DFT results

Task: estimate the r2SCAN+U result for SrAg$_{2}$NpBr$_{8}$ (P-1).
Answer: 4d orbital population per Ag atom (occupied states) 9.9, VBM-referenced center of mass of the occupied Ag 4d partial DOS -1.99 eV, 6d orbital population per Np atom (occupied states) 2.2, 5f orbital population per Np atom (occupied states) 3.8, VBM-referenced center of mass of the occupied Np 5f partial DOS -1.79 eV and 4p orbital population per Br atom (occupied states) 5.4

Task: estimate the r²SCAN result for BaFe$_{2}$C$_{2}$ (I4/mmm).
Answer: modulus of rigidity 63.6 GPa, elastic modulus (E) 157 GPa, Poisson ratio 0.24, density ρ 6.41 g/cm³, bulk modulus under hydrostatic loading 97.9 GPa and universal anisotropy 1.7

Task: estimate the r²SCAN result for Hf$_{5}$Ge$_{2}$Si$_{2}$ (Cmce).
Answer: N(E$_{F}$) including spin-orbit coupling 0.58 per eV per atom

Task: estimate the r²SCAN result for Ca$_{2}$RhPtSn$_{4}$ (Amm2).
Answer: product of resistivity and electron mean free path along the least favourable axis 22.6 ×10⁻¹⁶ Ω m²

Q: What does r²SCAN give for NbSb$_{3}$(PO$_{4}$)$_{6}$ (R3)?
A: The bulk modulus under hydrostatic loading is 62.6 GPa.

Q: What does r2SCAN+rVV10 give for K₂Sc₂US₆ (C2/m, #12)?
A: The average net Bader charge per K atom is 0.82 e, the average net Bader charge per Sc atom is 1.88 e, the average net Bader charge per U atom is 2.13 e and the average net Bader charge per S atom is -1.26 e.

Q: What does r²SCAN give for SrIrSb (Pnma)?
A: The 5d orbital population per Ir atom (occupied states) is 8.4, the occupied Ir 5d band center relative to the Fermi level is -2.17 eV, the 5s orbital population per Sb atom (occupied states) is 1.7, the occupied Sb 5s band center relative to the Fermi level is -9.98 eV, the 5p orbital population per Sb atom (occupied states) is 3.7 and the occupied Sb 5p band center relative to the Fermi level is -3.50 eV.

Task: estimate the r²SCAN result for Mg$_{4}$PtCu$_{2}$ (R-3m).
Answer: product of resistivity and electron mean free path along the least favourable axis 14.3 ×10⁻¹⁶ Ω m²

Task: estimate the r²SCAN result for Pu2C3-type Y$_{2}$C$_{3}$.
Answer: yttrium 4d density of states at the Fermi energy per eV per yttrium atom 0.31 and carbon 2p density of states at the Fermi energy per eV per carbon atom 0.16

Task: estimate the r²SCAN result for Li$_{2}$PuAsN (I4/mcm).
Answer: 4p orbital population per As atom (occupied states) 4.0, VBM-referenced center of mass of the occupied As 4p partial DOS -1.77 eV, 2p orbital population per N atom (occupied states) 4.0 and VBM-referenced center of mass of the occupied N 2p partial DOS -2.74 eV

Q: What does HSE give for RbCoInF$_{6}$ (C2/c)?
A: The computed E$_{g}$ is 3.6 eV.

Q: What does r²SCAN give for MgPt$_{6}$Sn (P4/mmm)?
A: The V$_{zz}$ at the Mg nucleus is -0.03 ×10²¹ V/m², the V$_{zz}$ at the Sn nucleus is 1.77 ×10²¹ V/m² and the η$_{Q}$(Sn) is 0.00.

Q: What does r²SCAN give for La$_{4}$In (I4/m)?
A: The modulus of rigidity is 19.8 GPa, the elastic modulus (E) is 50.3 GPa, the Poisson ratio is 0.27, the density ρ is 6.70 g/cm³, the bulk modulus under hydrostatic loading is 36.4 GPa and the universal anisotropy is 0.22.

Q: What does HSE give for Rb$_{2}$MgV$_{3}$F$_{12}$ (C2/m)?
A: The largest absolute integrated magnetization in any V atomic sphere is 1.89 Bohr magnetons.

Q: What does r2SCAN+rVV10 give for Bi(TeO$_{3}$)I (P2$_{1}$/c)?
A: The avg. Bader vol. (Bi) is 18.4 Å³, the avg. Bader vol. (Te) is 20.2 Å³, the avg. Bader vol. (I) is 45.4 Å³ and the avg. Bader vol. (O) is 13.6 Å³.

Q: What does r²SCAN give for Ni5Pt4 (C2/m)?
A: The volume is 13 A^3/atom.

Task: estimate the r²SCAN result for the 99Ru nuclear gamma resonance (NGR) spectrum of NiRu$_{4}$P$_{3}$ (P6$_{3}$mc).
Answer: average isomer shift relative to Ru metal -0.48 mm/s

Q: What does r²SCAN give for Rh$_{6}$AuIn$_{5}$ (Cmmm)?
A: The rhodium 4d density of states at the Fermi energy per eV per rhodium atom is 0.25, the gold 5d density of states at the Fermi energy per eV per gold atom is 0.12, the indium 5s density of states at the Fermi energy per eV per indium atom is 0.011 and the indium 5p density of states at the Fermi energy per eV per indium atom is 0.099.

Task: estimate the HSE result for SrAgF4 (I4/mcm).
Answer: computed min. direct gap 3.21 eV

Task: estimate the HSE result for Eu$_{2}$MgMoO$_{6}$ (C2/m).
Answer: computed min. direct gap 0.10 eV

Q: What does r²SCAN give for Hf$_{2}$TaRu$_{5}$B$_{2}$ (P4/mbm)?
A: The Im ε$_{inter}$ at ħω = 3 eV is 28 and the Im ε$_{inter}$ at ħω = 5 eV is 16.

Q: What does r2SCAN+rVV10 give for Ag$_{4}$Sn$_{3}$Te$_{8}$ (R-3m)?
A: The R at λ = 450 nm is 40 %, the R at λ = 550 nm is 33 %, the R at λ = 633 nm is 32 % and the R at λ = 650 nm is 32 %.

Q: What does r2SCAN+rVV10 give for YAt$_{2}$Br (C2/m)?
A: The hole effective mass at 3° from [101] is 0.47 m₀, the effective mass of holes in the b direction is 1.5 m₀ and the hole effective mass at 4° from [10−1] is 1.6 m₀.

Task: estimate the r²SCAN result for BaSrCa2In4 (R-3m).
Answer: average net Bader charge per Ba atom 1.04 e, average net Bader charge per Sr atom 1.26 e, average net Bader charge per Ca atom 1.33 e and average net Bader charge per In atom -1.24 e

Task: estimate the r2SCAN + SOC result for Ba2VN3 (Cmcm).
Answer: r²SCAN bandgap including SOC 1.12 eV

Task: estimate the r²SCAN result for Y$_{4}$IrPd$_{3}$ (Pmm2).
Answer: R at λ = 450 nm 47 %, R at λ = 550 nm 51 %, R at λ = 633 nm 52 % and R at λ = 650 nm 52 %

Q: What does r²SCAN give for LaPtZn2Ge (Imm2)?
A: The computed E$_{g}$ is 0.0 eV.

Q: What does r²SCAN give for Ca3Mg7Ag4 (C2/m)?
A: The C44 is 28.6 GPa, the C55 is 12.5 GPa, the C66 is 25.1 GPa, the C15 is -6.4 GPa, the C25 is 1.4 GPa and the C35 is 2.2 GPa.

Q: What does r2SCAN+rVV10 give for Mg(IO$_{3}$)$_{2}$·4H$_{2}$O (P2$_{1}$/c)?
A: The m$_{h}$ at 3° to the (100) plane normal is 4.8 m₀, the effective mass of holes in the b direction is 13 m₀ and the effective mass of holes at 3° to the c-axis is 17 m₀.

Task: estimate the r²SCAN result for Mn4GaAlC2 (P-6m2).
Answer: Im ε$_{inter}$ at ħω = 0.5 eV 37, Im ε$_{inter}$ at ħω = 0.75 eV 28, Im ε$_{inter}$ at ħω = 1 eV 28, Im ε$_{inter}$ at ħω = 1.25 eV 30, Im ε$_{inter}$ at ħω = 1.5 eV 25 and Im ε$_{inter}$ at ħω = 2 eV 25

Task: estimate the r2SCAN+U result for CoRuF$_{6}$ (P1).
Answer: K/G 2.19, longitudinal wave velocity 4.78 km/s, transverse elastic wave velocity v$_{t}$ 2.54 km/s, average acoustic velocity 2.84 km/s, Debye characteristic temperature 369 K and lower limit of lattice thermal conductivity 1.0 W m⁻¹ K⁻¹

Task: estimate the r2SCAN + SOC result for C$_{21}$H$_{16}$N$_{2}$O (Cc).
Answer: hole-band spin splitting 0.00 meV and conduction band spin-splitting energy 0.00 meV